DFT results

Q: What does PBEsol give for the (1 0 0) surface of Ti<sub>2</sub>Ni<sub>2</sub>CuAl<sub>5</sub> (No. 127) (4.3 Å thick)?
A: The surface formation energy is 2.09 J/m2.

Q: What does r2SCAN give for the (0 0 1) surface of TaV<sub>2</sub>Ge<sub>6</sub> (No. 21) (13.2 Å thick)?
A: The surface formation energy is 1.42 J/m2.

Task: estimate the HSE12s result for the (1 0 0) surface of BaCaCdSb<sub>2</sub> (No. 36) (9.4 Å thick) (remark: doubtful: it includes the strain energy of another functional's geometry).
Answer: surface formation energy 0.68 J/m2

Q: What does HSE06 give for the (0 1 0) surface of Zr<sub>2</sub>Ti<sub>2</sub>C<sub>3</sub> (No. 12) (4.8 Å thick) (remark: doubtful: it includes the strain energy of another functional's geometry)?
A: The surface formation energy is 3.15 J/m2.

Q: What does LDA give for the (1 0 0) surface of KCuFCl<sub>2</sub> (No. 140) (10.5 Å thick) (remark: doubtful: it includes the strain energy of another functional's geometry)?
A: The surface formation energy is 0.41 J/m2.

Q: What does PET-OMat-S (machine-learned potential) give for the (1 0 0) surface of Hf<sub>4</sub>CoBi<sub>2</sub> (No. 140) (10.9 Å thick)?
A: The surface formation energy is 1.06 J/m2.

Task: estimate the PBEsol result for the (0 1 0) surface of TaMn<sub>2</sub>B<sub>4</sub> (No. 71) (4.7 Å thick).
Answer: surface formation energy 3.84 J/m2

Task: estimate the PET-MAD-S 1.6 (machine-learned potential) result for the (0 0 1) surface of MgYPd (No. 62) (12.8 Å thick).
Answer: surface formation energy 1.20 J/m2